Computed values

Compound, Symmetry, Case, Method, Remark, Result
CaMgF4, Pmn21, -, GGA-PBE, -, unit-cell edge length a 3.570 Å; unit-cell edge length b 5.816 Å; c-axis lattice parameter 6.741 Å; ρ_calc 3.330 g/cm³; mean nearest-neighbour (NN) spacing 2.120 Å; closest interatomic contact involving magnesium 1.938 Å
Hf2ZrC2N, P-3m1, -, MACE-MPA-0 (machine-learned potential), without LO-TO splitting, highest optical phonon frequency at Γ 579 1/cm
Cd5ZnS6, R3, "-3% biaxial strain in the (0001) plane, other dimensions held", PBE+D3(BJ), -, hole effective mass (harmonic mean over directions) 0.371 m_e
GeSSe, P3m1, -, DFT-LDA, -, G_VRH 21.40 GPa; Hill Young's modulus EH 55.70 GPa; elastic stiffness constant C11 128.6 GPa; elastic stiffness constant C12 56.66 GPa; elastic stiffness constant C13 27.32 GPa; elastic stiffness constant C33 37.34 GPa
TiSi, Cmmm, +1.5% biaxial strain in the (001) plane, GGA-PBE, -, min. optical phonon freq. at Γ (imag. as negative) 123.8 1/cm
ZrWMo2N4, P2/m, "biaxial ε∥ = +1%, (010) plane", GGA-PBEsol, -, mean density of states in a window of roughly ±0.2 eV centred on EF 0.451 states/eV per atom; strain-induced change in total energy 4.359 meV per atom; direction-averaged in-plane stress σip (positive for tension) 6.901 GPa
YAlBN3, P3m1, -, HSE06@PBE, -, computed Eg 2.79 eV
Bi2FeAlO6, R3, -, MACE-MPA-0 (machine-learned potential), -, elastic stiffness constant C44 41.18 GPa; Hill-averaged Poisson ratio 0.299; polycrystalline longitudinal sound velocity 4.591 km s⁻¹; transverse elastic wave velocity in the polycrystal 2.457 km s⁻¹; θD^el 353.4 K